Simulation summary

r2SCAN gives Nb substituting for Rh at the Σ3 (112)[1-10] symmetric tilt grain boundary in CsCl-type RhAl (most stable site, one solute atom per 0.87 nm²) a d_min(Nb-Al) at the Nb solute of 2.60 Å, a d_min(Nb-Rh) at the Nb solute of 2.90 Å, a Bader partial charge of the Nb impurity atom of -0.08 e, a Hirshfeld magnetic moment of the Nb solute of 0.00 μ_B and a Voronoi cell volume of the Nb solute of 14.8 Å^3.